Within LDA, the (100) surface of Li2AgAlN2 in Pmn21 (8.0 Å film) (remark: doubtful: the cells may differ in a second way, such as a distortion that only some of them made, so their differences needn't come from the stated change) is found to have an electron affinity of 2.49 eV.
Hf_Ti in N3Ti2Zr in I4/mmm, No. 139 (1 of 10 replaced) was studied in PET-OMat-S (machine-learned potential), where its substitution energy equals -0.22 eV.
The (010) surface of HfZrO4 in Pc (10.1 Å film) was studied in PBEsol, where its electron affinity equals 3.64 eV.
Experimentally, bulk SiSe2 (phase not stated) has a band gap of 2.4 eV. The (110) surface of SiSe2 in I-42d (10.6 Å film) was studied in HSE06@PBE, where its computed bandgap energy equals 2.92 eV.
La_i[0] in LaNb2O8Y in C2, No. 5 (24-atom cell, chemical potentials of the pure elements) was studied in PBE (remark: doubtful: it includes the strain energy of another functional's geometry), where its energy of formation equals 5.02 eV.
Within PBEsol, the (111) surface of cubic BaCl2 in Fm-3m (4.2 Å film) is found to have a surface energy σ of 0.21 J m-2.
A film with its surfaces parallel to the (001) planes of AgCl (around 11 angstroms thick, outermost silver swapped out for sodium) was studied in PBEsol, where its electron affinity equals 2.96 eV.
A freestanding sheet of HfS6TiZr in R3, No. 146 (2-layer stack) was studied in rev-vdW-DF2, where its conduction-band effective mass equals 0.56 m_0.